[r2SCAN] alpha-Al2O3 [R-3c], Hf on Al's site next to Zr on Al's site, in its lowest form at each charge (remark: not checked against measurements): trace of the relaxation volume tensor for q = -1, E_F at the VBM = 26.1 Å³, relaxation volume of the defect with charge -1, electron chemical potential at the CBM = 18.1 Å³
[r2SCAN] amorphous In-Ga-Zn oxide (In:Ga:Zn = 1:3:6), O atom (bonded to 2 Ga and 1 Zn; 3.77 Å from the defect) at an O vacancy (charge 0; the missing O was bonded to 1 Ga and 3 Zn; nearest metals Zn at 1.4 Å, Ga at 1.6 Å, Zn at 2.4 Å, Zn at 2.6 Å and Zn at 3.3 Å) (remark: not checked against measurements; a learned potential made the glass; includes a lasting rearrangement of the glass; with the core hole its sign may differ): initial-state O 1s core-level binding energy shift relative to the O average in the defect-free film = -0.04 eV, initial-state chemical shift of the O 1s XPS binding energy from the same atom's defect-free value = -0.26 eV
[optB88-vdW//rev-vdW-DF2] HCHO adsorbed on O-precovered Ru(0001) with 11.8 O atoms per nm², surface cell area 1.02 nm² (remark: the same calculation in rev-vdW-DF2 missed its lab check on clean surfaces): surface binding energy of the adsorbate, E_b (negative if bound) = -0.46 eV, change in adsorption energy relative to the clean surface (positive = weaker binding) = 0.90 eV
[HSE06] Si dangling bond back-bonded to three Si atoms near the HfSiO4/Si(001) interface, 0.6 Å into the Si from interface 1, the upper (001) face of Si against HfSiO4, total charge +1, reaction: Si-H + H on an anion → bare Si + H2 (remark: one path at one site in one model; the H2 is bound to the site; this method missed its lab check): saddle-point energy measured from the separated neutral dangling bond, H2 in vacuum and a hole at the valence band maximum of silicon = -0.02 eV, E_FS relative to isolated DB⁰ + H2(g) + h⁺ at the Si VBM = -0.17 eV